| Compound | Symmetry | System | Theory | Remark | Result | experiment |
|---|---|---|---|---|---|---|
| R-Nb2O5 | - | +2.4% strain along [001], no Poisson relaxation | r²SCAN | - | hole effective mass m_h* harmonically averaged over directions 1.992 m_0; strain energy 4.667 meV/atom; σ (uniaxial, tension positive) 4.484 GPa | - |
| ZnCu2GeSe4 | I-4 | - | LDA | - | enthalpy of formation -0.34 eV atom⁻¹ | - |
| Co2AgCu | I-4m2 | - | r²SCAN | - | magnetic moment per atom 0.92 μB/atom | - |
| MoRhCo6 | P4/mmm | - | OFR2 | - | enthalpy of formation 0.08 eV atom⁻¹ | - |
| ordered CuCNSe0.5S0.5 | P3m1 | - | HLE16 | - | median photon energy hν for optical transitions 6.730 eV | - |
| ordered SnS0.2Se0.8 | C2/m | under 6 GPa pressure | TASK | - | reflectivity at 589 nm 57.75 %; real refractive index (589 nm) 4.921; k at 589 nm 3.396; real refractive index (193 nm) 1.001; k at 193 nm 1.969 | - |
| beta-Mg2V2O7 | - | ε_biax = -1.5% in the (001) plane | PBEsol | doubtful | hole effective mass m_h* harmonically averaged over directions 2.459 m_0 | - |
| La2Pd2O7 | Fd-3m | - | WC | - | CBM effective mass 1.05 m_0 | - |
| Al2CuAgO4 | P-6m2 | - | r²SCAN | - | mean atomic volume 10.5 A^3/atom | - |
| ordered GaP0.4As0.4Sb0.2 | C2 | - | PBEsol | - | speed of sound (longitudinal, polycrystalline) 5.080 km s⁻¹; shear sound speed (polycrystalline) 2.959 km s⁻¹; θ_D^el 345.8 K | - |
| HfZrSbP | P-6m2 | - | PET-MAD-S 1.6 (machine-learned potential) | - | incompressibility 118 GPa | - |
| BaYMn4P4 | P4/mmm | under 4.5 GPa pressure | LDA | doubtful | mean atomic volume 14.9 A^3/atom | - |
| CrAu6In | P4/mmm | AFM, alternating (100) planes | r2SCAN-L | doubtful: it includes the strain energy of another functional's geometry | energy relative to the FM-initialized state 24.51 meV per Cr atom | - |
| Ge2Sb2Se5 | P-3m1 | uniaxial [1-100] strain of +0.5% | rev-vdW-DF2 | - | mean atomic volume 25.3 A^3/atom | - |
| Cd2SnO4 | Fddd | - | LDA | doubtful: it includes the strain energy of another functional's geometry | enthalpy of formation -1.41 eV atom⁻¹ | - |
| VRe | Pm-3m | - | PET-OMat-S (machine-learned potential) | - | enthalpy of formation -0.36 eV atom⁻¹ | - |
| Y2Ag2Ga3 | C2/m | - | r²SCAN | - | N(E) within ~0.2 eV of E_F 0.372 states/eV per atom | - |
| Li4NCl | R-3m | ε_biax = -1.5% in the (10-10) plane | PBE0@PBE | - | calculated direct gap E_g,dir 3.874 eV | - |
| B3 BeTe | - | +6.75% [110]/[001] shear strain | HSE06+BSE | - | refractive index n at 589 nm with electron-hole interaction 3.023 | unstrained BeTe (F-43m): refractive index = 2.65 (at 589 nm) |
| Mn2Au3 | I4/mmm | - | TM | - | magnetic moment per atom 1.63 μB/atom | - |
| ordered Ga0.75Al0.25As0.75Sb0.25 | R3m | ε_biax = +2.4% in the (0001) plane | HSE06 | - | mean atomic volume 25.3 A^3/atom | - |
| Sc4CuSeS2 | P2/m | - | r²SCAN | - | mean atomic volume 18.7 A^3/atom | - |
| C4Si | R3m | uniaxial [0001] strain of -1.2% | PBEsol | - | CBM effective mass 0.42 m_0 | - |
| Pd5AuAgIn5 | Cm | ε_biax = +1% in the (100) plane | r²SCAN | - | mean atomic volume 20.8 A^3/atom | - |